{"compound": "anatase TiO2", "space_group": "I41/amd, no. 141", "system": "vanadium incorporated on the Ti sublattice, charge 0, spin 1/2, about Cs symmetry, nucleus: Ti with 6 O at 1.90 to 1.99 Å, 3.77 Å from the atom with the most spin, mean of 2 alike", "method": "DD-PBE0 on HSE06 geometries", "remark": "hardly checked against measurements for such a metal", "⁴⁷Ti isotropic hyperfine coupling constant [MHz]": -0.62, "dipolar hyperfine constant T for ⁴⁷Ti (A∥ = a_iso + 2T) [MHz]": -0.27}